Calculated properties

[DFT-r2SCAN] Cu(W) Σ11 (332)/[1-10] symmetric tilt grain boundary, fcc Cu host with W at the boundary, most stable site, one solute atom per 1.20 nm²: nearest Cu neighbor distance of the W solute = 2.54 Å, Bader charge on the W solute atom = 0.59 e, on-site moment of the W solute by Hirshfeld population analysis = 0.00 Bohr magnetons, V_Voronoi of the W solute = 13.3 Å3
[DFT-r2SCAN] interstitial C at the Σ5 (310)[001] symmetric tilt grain boundary in fluorite CoSi2, most stable interstitial site, one solute atom per 0.89 nm² (remark: not checked against measurements; it's nearly two separate defects in one place): segregation energy from its most stable form, which pushes one Co off its site into an interstice, in bulk CoSi2 (negative if bound) = -1.33 eV
[HSE06-D3(BJ)//r2SCAN+rVV10] Si0.5Ge0.5(100)-(2×1) slab whose dimer atoms each carry one H, reaction Si-H* + ZrCp(NMe2)3 → Si-Zr(C5H5)(NMe2)2* + HNMe2 (ligand exchange on a hydrogen-ended surface), 1.22 nm² cell (remark: not checked against measurements; a lower path may exist; one random arrangement of the alloy): activation barrier relative to the adsorbed state = 0.50 eV, TS energy vs. separated reactants = -0.31 eV, ΔE‡_rev (adsorbed products) = 0.68 eV, maximum uphill energy along the full pathway through desorption, from any state to any later one = 0.50 eV
[LAK on r2SCAN geometries] amorphous Ga2O3, Ga atom (bonded to 6 O at 1.95 to 2.07 Å), defect-free, quenched sample 7 (remark: such values missed their lab check; a learned potential made the glass): ⁷¹Ga QCC (C_Q) = -6.2 MHz
[DFT-r2SCAN] amorphous In-Ga-Zn oxide (In:Ga:Zn = 5:1:3), O atom (bonded to 1 In, 1 Ga and 1 Zn; 2.66 Å from the defect) at interstitial H (charge -1; as H on metal; nearest metals Zn at 1.7 Å, In at 1.9 Å, Zn at 2.5 Å, Ga at 2.9 Å and In at 3.2 Å) (remark: such values missed their lab check; a learned potential made the glass; usually not the lowest form at this charge): ¹⁷O C_Q = 5.14 MHz, EFG asymmetry parameter η = 0.65
[RPBE//rev-vdW-DF2] SiF3* → SiF2* + F* on Pt(111) (remark: not checked against measurements): surface reaction energy ΔE, each adsorbate in its own cell = 1.60 eV
[PBEsol ΔSCF on r2SCAN+rVV10 geometries] pristine W(110), C atom (in C2H6N; bonded to 3 H and N; one of 2 alike) of the adsorbed product of the step Hf(NMe2)4 → Hf(NMe2)3* + NMe2*, coverage 0.88 per nm² (remark: not checked against measurements; the product may have lower forms): core-level C 1s binding-energy shift (relative to C bonded to 3 H and N in gaseous Hf(NMe2)4, a mean over 8 such atoms, after adding the adsorbate-free surface's work function) = -0.69 eV
[DFT-r2SCAN] WO3 [P2_1/c, monoclinic], Zn replacing W (ZnW) (remark: this charge state isn't settled): zinc Bader net charge at a total defect charge of +1 = 1.47 e, zinc Bader net charge at a total defect charge of -1 = 1.48 e, zinc Bader net charge at a total defect charge of -4 = 1.48 e
[r2SCAN+rVV10] a 3-atom Mo cluster on bare hexagonal La2O3(0001), lowest flat-lying form: minimum intra-cluster Mo-Mo bond length = 2.25 Å, shortest interatomic distance to O in the surface = 2.11 Å, Q_Bader of the cluster = 0.30 e, total Hirshfeld spin moment of the cluster = 1.5 Bohr magnetons, binding energy of the cluster to the surface, relative to the free cluster in the same frozen geometry (positive if bound) = 5.00 eV
[DFT-r2SCAN] 4H-SiC, As replacing Si complexed with a Si monovacancy (AsSi–VSi), on the hexagonal site of Si and the quasi-cubic site of Si, net spin 2 μB at charge +1 and 3 μB at charge 0, in a metastable form at charge +1 (remark: the same atoms are lower as another defect; may be a broken-symmetry spin state; the spin is unsure; such values missed their lab check): full width at half maximum of the emission band at 0 K for electron capture at charge +1 = 0.31 eV
[LAK on r2SCAN geometries] In-Ga-Zn oxide (amorphous, 2:3:1 metal atomic ratio), O atom (bonded to 1 In and 2 Ga at 1.88 to 2.08 Å), defect-free, quenched sample 8 (remark: such values missed their lab check; a learned potential made the glass): ¹⁷O C_Q = 3.28 MHz
[HSE06 on r2SCAN geometries (VASP)] AlN [F-43m], Sn on Al's site at the intrinsic stacking fault on (111), charge +1 (remark: not checked against measurements; uncertain by about 0.02 eV from the potential step across the fault): dopant segregation energy at the site closest to the fault plane, taken from the side of the polar fault with the lower dopant energy, negative values meaning segregation is favored = 0.373 eV, minimum segregation energy over sites near the planar fault, for the side of the polar fault on which the defect has the lower energy, negative if bound to the fault = 0.113 eV
[PBEsol on HSE06 geometries] HfO2/Si(001), Si dangling bond (backed by three Si) (charge -1; 0.3 Å into the Si from the interface; nearest its centre are Si at 0.0 Å, Si at 2.4 Å and Si at 2.4 Å) in a stack (remark: atoms' shifts narrowly missed their lab check; one small model of the interface): defect-induced initial-state Si 2p core-level shift for one atom 4.1 Å from the defect center = -0.19 eV, defect-induced initial-state Hf 4f core-level shift for one atom 4.1 Å from the defect center = -0.09 eV
[HISS] N on O's site in amorphous In-Ga oxide (In:Ga = 1:5), mean over sites (remark: a learned potential made the glass; not checked against measurements, and a related check on crystals missed; a single hole may be bound too weakly): effective two-electron correlation energy (U_eff) = 0.46 eV
[B3LYP-D4/C-PCM] third transition state in the aqueous cleavage of the Si-Si bond of Si(OH)3-Si(OH)3 (a cluster model of silicon) by OH⁻, 3 further explicit waters, etchant at 1 mol/L, associative path; at this point: 2 H transfers: Si–Si distance to the leaving group = 3.941 Å, magnitude of the imaginary frequency ν‡ = 1252 cm-1
[r2SCAN on r2SCAN+rVV10 geometries] hydroxylated monoclinic HfO2(-111), with 2.3 terminal OH and 2.3 bridging OH per nm², C atom (in C6H17HfN3; bonded to 2 H, N and Hf) of the adsorbed product of the step O-Hf(NMe2)3* + O → O-Hf(NMe2)2(NMeCH2)* + OH (earlier: Hf(NMe2)4 binds at O-H and loses NMe2 as HNMe2), coverage 0.76 per nm² (remark: the product may have lower forms): initial-state Bader charge of C (no core hole) = 0.27 e, site-resolved C spin moment in the electronic ground state = 0.31 Bohr magnetons